## parallel MoS2 bilayer whose stacking order changes from AbA BcB to AbA CaC as one layer slides over the other, with -4% biaxial strain applied, stacking notation starts at the bottom, capitals mark anions
LDA results
remark: not checked against measurements
energy of a shear domain wall (Frenkel-Kontorova model): 1.160 eV/nm
energy of a tensile domain wall (Frenkel-Kontorova model): 1.844 eV/nm
width of a tensile domain wall (Frenkel-Kontorova model): 6.71 nm

## InP (space group F-43m, #216), 1/6[11-2](111) slip, glide set, 3% normal compression of the slip plane, enthalpy-type fault energy at the fixed normal stress this strain produces
r2SCAN results
remark: not checked against measurements
unstable stacking fault energy (relaxed only along the normal): 1224 mJ/m²
fraction of the slip at the energy's maximum (relaxed only along the normal): 0.5
greatest restoring stress (relaxed only along the normal): 16.57 GPa
fault energy after the whole slip (relaxed only along the normal): 27.9 mJ/m²

## In-Ga-O in the amorphous phase (In:Ga at. ratio 1:1), In atom (bonded to 6 O at 2.03 to 2.31 Å), pristine structure from quench run 3
HSE06 on r2SCAN geometries results
remark: such values missed their lab check, which had only other elements; a learned potential made the glass
quadrupole coupling C_Q of ¹¹⁵In: -247 MHz

## nitrogen-on-oxygen substitutional defect in amorphous indium-gallium-zinc oxide (In:Ga:Zn molar ratio of 5:1:6), threefold O site in the pristine host, with Ga at 1.84 Å and In at 2.06 and 2.16 Å
DD-PBE0 results
remark: a learned potential made the glass; not checked against measurements, and a related check on crystals missed; a single hole may be bound too weakly; one site in one model
effective correlation energy U: 0.44 eV